Computed values

Calculations on Ca4AsTe2Cl (space group I4/mmm) with r²SCAN (remark: doubtful) yield an average electron effective mass of 0.38 m0.

Calculations on SnSc4Se7 (space group No. 164) with vdW-DF2 yield an average electron effective mass of 3.35 m0.

With r2SCAN+D3(BJ), we obtain for CaGaTaO5 (space group No. 15) an average electron effective mass of 0.79 m0.

Calculations on Ba2YAuO6 (space group No. 225) with LDA (remark: doubtful) yield an average electron effective mass of 0.47 m0.